formula; case; method; remark; ΔE relative to AbA BcB stacking [meV per unit cell]; vdW gap d_vdW (atomic plane to atomic plane) [Å]
bilayer of H-WSTe (S-W-Te from the bottom) on H-WSTe (Te-W-S from the bottom) in AbA AbA stacking; site letters run upward through the stack, cations lowercase and anions uppercase; optB86b-vdW; "not checked against measurements; sensitive to the choice of valence shells"; 82.74; 3.611